DFT results

1. AgSn2Bi [P21/m], (100) surface, 7.9 Å film: r2SCAN meta-GGA work function 4.05 eV
2. TiW4 [I4/m], (101) surface, 8.6 Å film: DFT-LDA work function 3.75 eV